Computed values

crystal; case; functional; remark; result
a shorted capacitor of wurtzite Zn0.67Mg0.33O (0001) between Pt(111) electrodes; 8 cation planes thick, ordered alloy with zigzag chains of the rarer cation, fcc Pt strained to fit the film, abrupt single-domain model, planes counted from the interface that the polarization points away from; r2SCAN+rVV10; not checked against measurements; "density of states at the Fermi level in cation plane 7 0.0068 per eV per cation; density of states at the Fermi level in cation plane 8 0.031 per eV per cation"
O-vacancy defect near the interface between Al2O3 and Al0.25Ga0.75N(0001); 1.1 Å into the amorphous Al2O3 from interface 1, the Ga face, (0001), of Al0.25Ga0.75N against Al2O3, total charge +1, reaction: H in the O vacancy → the vacancy + H on a nearby anion; HISS; "one path at one site in one model; the products have a lower arrangement; not checked against measurements"; reaction energy (final less initial state) 2.44 eV